Computed values

We ran r2SCAN+D4 on N$_3$S$_3$Cl$_3$ (R3m) and found that its mass per unit volume is 2.08 g cm⁻³ and its energy relative to competing phases is 398 meV per atom. In experiments on N3S3Cl3 (phase not stated), the density is 2.09 g/cm³. When InMnSrH$_6$ (F$\bar{4}$3m) is calculated with r2SCAN meta-GGA, the mass per unit volume is 5.04 g cm⁻³ and the cohesive energy (E$_{coh}$) is 2.53 eV/atom. When Ir$_2$AgS$_4$ (Fd$\bar{3}$m) is calculated with r2SCAN meta-GGA, the mass per unit volume is 7.94 g cm⁻³, the energy relative to competing phases is 20 meV per atom, the cohesive energy (E$_{coh}$) is 4.56 eV/atom and the electronic density of states at the Fermi level N(E$_F$) is 0.75 per eV per atom. When Be$_3$PtIr$_3$Os (P4mm) is calculated with DFT (PBEsol), the mass per unit volume is 17.72 g cm⁻³ and the electronic density of states at the Fermi level N(E$_F$) is 0.30 per eV per atom. We ran r2SCAN meta-GGA on BaCs$_2$F$_4$ (Cmmm) and found that its mass per unit volume is 3.69 g cm⁻³, its energy relative to competing phases is 85 meV per atom and its cohesive energy (E$_{coh}$) is 4.33 eV/atom. When OsSc$_2$Lu$_2$ (I4/mmm) is calculated with DFT (PBEsol), the mass per unit volume is 9.23 g cm⁻³ and the electronic density of states at the Fermi level N(E$_F$) is 0.93 per eV per atom. We ran DFT (PBE) on Tl$_3$Sr (Pm$\bar{3}$m) and found that its mass per unit volume is 9.23 g cm⁻³, its energy relative to competing phases is 7 meV per atom, its cohesive energy (E$_{coh}$) is 2.16 eV/atom and its electronic density of states at the Fermi level N(E$_F$) is 0.62 per eV per atom. When SnPbF$_2$ (P6$_3$/mmc) is calculated with r2SCAN+rVV10, the mass per unit volume is 6.02 g cm⁻³, the energy relative to competing phases is 385 meV per atom, the cohesive energy (E$_{coh}$) is 3.64 eV/atom and the electronic density of states at the Fermi level N(E$_F$) is 0.04 per eV per atom. We ran r2SCAN+rVV10 on YLi$_3$Br$_6$ (C2/m) and found that its mass per unit volume is 3.84 g cm⁻³, its energy relative to competing phases is 5 meV per atom and its cohesive energy (E$_{coh}$) is 3.70 eV/atom. We ran r2SCAN meta-GGA on Ca$_3$Sn$_{12}$B$_{10}$O$_{30}$ (P$\bar{1}$) and found that its mass per unit volume is 4.00 g cm⁻³, its energy relative to competing phases is 50 meV per atom and its cohesive energy (E$_{coh}$) is 5.66 eV/atom. We ran r2SCAN meta-GGA on Cu2CdSiS4 (Pmn21) and found that its mass per unit volume is 4.30 g cm⁻³, its energy relative to competing phases is -17 meV per atom and its cohesive energy (E$_{coh}$) is 3.81 eV/atom. Experimentally, it has a density of 4.258 g/cm³ (wurtz-stannite, 300 K, X-ray). When CuAgTl$_2$I$_4$ (I$\bar{4}$2m) is calculated with r2SCAN meta-GGA, the mass per unit volume is 6.79 g cm⁻³, the energy relative to competing phases is 26 meV per atom and the cohesive energy (E$_{coh}$) is 2.48 eV/atom. When FeWP (Pnma) is calculated with r2SCAN meta-GGA, the mass per unit volume is 12.61 g cm⁻³, the energy relative to competing phases is 25 meV per atom, the cohesive energy (E$_{coh}$) is 5.62 eV/atom and the electronic density of states at the Fermi level N(E$_F$) is 0.59 per eV per atom. When PN$_2$H (R3) is calculated with r2SCAN+rVV10, the mass per unit volume is 2.49 g cm⁻³, the energy relative to competing phases is 14 meV per atom and the cohesive energy (E$_{coh}$) is 4.38 eV/atom. When Al$_3$PbTe$_4$ (R$\bar{3}$m) is calculated with r2SCAN+rVV10, the mass per unit volume is 5.00 g cm⁻³ and the cohesive energy (E$_{coh}$) is 3.43 eV/atom. When Ca$_2$LiSiN$_3$ (C2/c) is calculated with r2SCAN meta-GGA, the mass per unit volume is 2.99 g cm⁻³, the energy relative to competing phases is 27 meV per atom and the cohesive energy (E$_{coh}$) is 4.76 eV/atom. We ran r2SCAN meta-GGA on PdMgLi$_2$ (Fm$\bar{3}$m) and found that its mass per unit volume is 3.95 g cm⁻³, its energy relative to competing phases is 74 meV per atom, its cohesive energy (E$_{coh}$) is 2.53 eV/atom and its electronic density of states at the Fermi level N(E$_F$) is 0.35 per eV per atom. When InCdAg$_5$Pd (P4/mmm) is calculated with r2SCAN meta-GGA, the mass per unit volume is 10.25 g cm⁻³, the energy relative to competing phases is 35 meV per atom, the cohesive energy (E$_{coh}$) is 2.87 eV/atom and the electronic density of states at the Fermi level N(E$_F$) is 0.30 per eV per atom. When PdBa$_2$ (I4/mmm) is calculated with r2SCAN meta-GGA, the mass per unit volume is 5.23 g cm⁻³, the energy relative to competing phases is 70 meV per atom, the cohesive energy (E$_{coh}$) is 3.11 eV/atom and the electronic density of states at the Fermi level N(E$_F$) is 0.85 per eV per atom. When CaZn7O8 (P3m1) is calculated with r2SCAN meta-GGA, the mass per unit volume is 5.24 g cm⁻³, the energy relative to competing phases is 39 meV per atom and the cohesive energy (E$_{coh}$) is 3.99 eV/atom. When beta-BaZn2As2 (I4/mmm) is calculated with r2SCAN+rVV10, the mass per unit volume is 6.13 g cm⁻³, the energy relative to competing phases is 27 meV per atom and the cohesive energy (E$_{coh}$) is 3.16 eV/atom. We ran r2SCAN meta-GGA on A15 IrV$_3$ and found that its mass per unit volume is 10.65 g cm⁻³, its cohesive energy (E$_{coh}$) is 5.85 eV/atom and its electronic density of states at the Fermi level N(E$_F$) is 0.45 per eV per atom. We ran r2SCAN meta-GGA on AuPtTh (P$\bar{6}$m2) and found that its mass per unit volume is 15.49 g cm⁻³, its energy relative to competing phases is 140 meV per atom, its cohesive energy (E$_{coh}$) is 5.94 eV/atom and its electronic density of states at the Fermi level N(E$_F$) is 0.84 per eV per atom. When CuNa$_2$RbO$_2$ (I4/mmm) is calculated with r2SCAN+rVV10, the mass per unit volume is 3.80 g cm⁻³, the energy relative to competing phases is -17 meV per atom and the cohesive energy (E$_{coh}$) is 3.40 eV/atom.